Simulation summary

When a NH-decorated O vacancy near the interface of monoclinic HfO2(001) on an amorphous SiO2 layer (distance from interface 1 into the amorphous SiO2: 2.0 Å) is calculated with HSE06 (remark: one site in one model; includes a wider rearrangement of the stack; this method missed its lab check), the E(+4/+3) − Ev, m-HfO2 is 0.57 eV.